First-principles data

At the r2SCAN+rVV10 level, the reaction O-Co(iPr-amd)* + H2O → O-Co(OH)* + HiPr-amd (co-reactant's ligand exchange; following O-H* + Co(iPr-amd)2 → O-Co(iPr-amd)* + HiPr-amd; the grafted Co is bonded to one O and one OH of the surface; iPr-amd = N,N'-diisopropylacetamidinato) on silanol-terminated SiO2(101) in the α-cristobalite structure, αOH = 4.9 OH/nm² (single silanols only) (periodic surface cell, 1.63 nm²) (remark: this method missed its lab check on barriers; a lower path may exist; the reference surface isn't in its lowest form; the reference surface relaxed to a lower form) shows an energy barrier measured from the adsorbed state of 0.26 eV, an ETS − E(separated reactants) of -0.58 eV, an Eb,rev referenced to the adsorbed products of 0.36 eV and an overall activation energy, largest rise from any state to a later one, with desorption included of 1.89 eV.
At the HSE06-D3(BJ)//r2SCAN+rVV10 level, the reaction Si-H* + Al2Me6 → Si-Al2Me5* + CH4 (ligand exchange on a hydrogen-ended surface) on Si(100)-(2×1), with one H on each dimer atom (1.18 nm² cell) (remark: not checked against measurements) shows a reaction barrier with respect to the adsorbed initial state of 1.58 eV, a barrier height measured from the separated reactants of 0.93 eV, a reverse activation barrier Ea,r with respect to the adsorbed products of 2.21 eV and an overall activation energy (maximum energy increase from any state to any later state, including desorption) of 1.58 eV.
At the rev-vdW-DF2//r2SCAN+rVV10 level, the ligand transfer F* + BCl3 → Cl* + BFCl2, which hands Cl to the added Al atom (originally bonded to 5 F; already with 1 Cl in place of as many F) on α-AlF3(01-12) plus one AlF3 unit (1.92 nm^2 surface supercell) (remark: r2SCAN+rVV10 missed its lab check on barriers; a higher saddle may lie on the way; the barrier may be largely the molecule's release from another site; the saddle may be that of another motion) shows an energy barrier from the adsorbed state of 1.26 eV, an ETS − E_separated reactants of 0.42 eV, a reverse barrier height referenced to the adsorbed products of 0.96 eV and an overall energy barrier, desorption included (largest energy rise from any state to any later state) of 1.26 eV.
At the RPBE//r2SCAN+rVV10 level, the etch step (*Ge)SiI3 + I(g) → *Ge• + SiI4(g) (I• breaking the last Si-Ge back bond, from the Si side) on Ge(111) capped by a monolayer of H, one on each topmost Ge (1.25 nm^2 surface supercell) (remark: r2SCAN+rVV10 missed its lab check on barriers; a barrierless path may exist; semilocal DFT tends to lower or remove radicals' barriers) shows an energy barrier from the adsorbed state of 0.58 eV and an overall energy barrier, desorption included (largest energy rise from any state to any later state) of 0.58 eV.
According to HSE06-D3(BJ)//r2SCAN+rVV10, the reaction Ga(CH3)2* + H* → GaCH3* + CH4(g) (elimination from an adsorbed fragment; the group's CH3 leaves with the other site's H) at the two atoms of one dimer (Ge-Ga(CH3)2 and Ge-H) on otherwise passivated Si(001)-(2×1):H surface (slab area 2.36 nm² per cell) (remark: not checked against measurements) has an activation energy of 1.82 eV and a reverse activation barrier Ea,r with respect to the adsorbed products of 1.29 eV.
At the HSE06-D3(BJ)//r2SCAN+rVV10 with a ωB97M-V cluster correction level, the reaction N-H* + SiBr4 → N-SiBr3* + HBr (first ligand exchange) on (0001) surface of β-Si3N4 covered with NH2 (6.0 nm⁻²) and NH (6.0 nm⁻²) (slab area 1.50 nm² per cell) (remark: r2SCAN+rVV10 missed its lab check on barriers) shows a reaction barrier with respect to the adsorbed initial state of 0.31 eV, a barrier height measured from the separated reactants of -0.24 eV and a reverse energy barrier starting from an intermediate of 0.36 eV.
According to r2SCAN+rVV10, the reaction AsH3(g) + Cl* → AsH2* + HCl(g) (exchange with a surface group; the molecule's H atom bonds to the surface group's Cl atom, and the rest of the molecule stays on the surface) at a surface Ga atom on otherwise clean 2×2-reconstructed GaAs(111)A (H bonded to a neighbouring As, A = 1.66 nm² per cell) (remark: not checked against measurements) has an energy barrier measured from the adsorbed state of 1.26 eV, an ETS − E(separated reactants) of 0.69 eV, an Eb,rev referenced to the adsorbed products of 0.16 eV and an overall activation energy, largest rise from any state to a later one, with desorption included of 1.55 eV.
At the RPBE//r2SCAN+rVV10 level, the etch step (*Sb)2(*SbF)GaF → the surface without it + GaF(g) (GaF leaving; once the site has reacted with 1 F2) on GaSb (110) surface, no adsorbates (1.58 nm^2 surface supercell) (remark: not checked against measurements; it's only for a move to another site; the saddle may be that of another motion) shows an activation energy of 1.36 eV, a reverse barrier height referenced to the adsorbed products of 0.87 eV and an overall energy barrier, desorption included (largest energy rise from any state to any later state) of 1.36 eV.
According to r2SCAN+rVV10, the ligand transfer F* + SiCl3(CH3) → Cl* + SiFCl2(CH3), which hands Cl to a top Al atom (originally bonded to 2 O and 2 F) on fluorine-passivated α-Al2O3(0001) with 10.2 fluorine atoms per nm² (1.37 nm^2 surface supercell) (remark: this method missed its lab check on barriers; the barrier may be largely the molecule's release from another site; the starting site has a lower form) has an energy barrier from the adsorbed state of 0.59 eV, an ETS − E_separated reactants of 0.05 eV and a reverse barrier height referenced to the adsorbed products of 0.62 eV.
According to PBE0-D3(BJ) on r2SCAN+rVV10 geometries, the reaction Ge-Se + H2O → Ge-OH + H-Se of one molecule with one Ge-Se bond in non-crystalline GeSe2 (for the bond with the lowest-energy transition state found) (remark: barely checked against measurements; a learned potential made the glass; probably about 0.2 eV too low, to judge by coupled cluster on molecules) has a ΔE‡ relative to the molecule's lowest minimum beside the bond of 0.80 eV.
According to HSE06-D3(BJ)//r2SCAN+rVV10, the ligand transfer F* + GaCl3 → Cl* + GaFCl2, which hands Cl to a top Sc atom (originally bonded to 5 F) on ScF3(100) at its fivefold site (1.62 nm² cell) (remark: r2SCAN+rVV10 missed its lab check on barriers; no saddle was found) has an energy barrier from the adsorbed state of 2.47 eV.
According to HSE06-D3(BJ)//r2SCAN+rVV10, the etch step *Zn + *OH + HF(g) → *Zn-F + H2O(g) (HF turning OH into H2O, with its F going to Zn) on amorphous InGaZnO4 with 6.9 OH per nm² (1.16 nm² cell) (remark: not checked against measurements; one patch of a glass that a learned potential made; the saddle covers only part of the step; the surface is metastable, as it has a lower form) has an energy barrier from the adsorbed state of 0.07 eV, an ETS − E_separated reactants of -0.87 eV and a reverse barrier height referenced to the adsorbed products of 0.33 eV.
According to r2SCAN+rVV10, the reaction O-H* + O-ZrCl3* → (O)2ZrCl2* + HCl (later ligand exchange; following O-H* + ZrCl4 → O-ZrCl3* + HCl; the grafted Zr is bonded to two O and one OH of the surface) on hydroxylated monoclinic HfO2(-111), with 2.3 terminal OH and 2.3 bridging OH per nm² (1.31 nm² cell) (remark: this method missed its lab check on barriers; a lower path may exist) has an activation energy of 1.64 eV, a reverse activation barrier Ea,r with respect to the adsorbed products of 0.17 eV and an overall activation energy (maximum energy increase from any state to any later state, including desorption) of 2.14 eV.
According to HSE06-D3(BJ)//r2SCAN+rVV10, the reaction O-H* + InCp → O-In* + CpH (first ligand exchange) on hydroxylated rutile SnO2(110), with 4.7 terminal OH and 4.7 bridging OH per nm² (1.29 nm² cell) (remark: r2SCAN+rVV10 missed its lab check on barriers; a higher saddle may lie on the way; its electronic state is in doubt; sensitive to the slab's thickness; the path was followed in a higher electronic state) has an energy barrier measured from the adsorbed state of 0.68 eV, an ETS − E(separated reactants) of -0.31 eV and an Eb,rev referenced to the adsorbed products of 0.64 eV.